Simulation summary

Calculations on the (001) surface of SC16 GaAs (Pa-3) (3.5 Å film) with DFT-PBE yield a surface energy of 0.3 J m⁻². In experiments on GaAs (zinc-blende, F-43m), the surface energy is 0.86 J/m² ((110) face).

Calculations on TiMoN(110) (I4_1md) (film 5.9 angstroms in thickness) with PET-OMat-S (machine-learned potential) yield a surface energy of 2.4 J m⁻².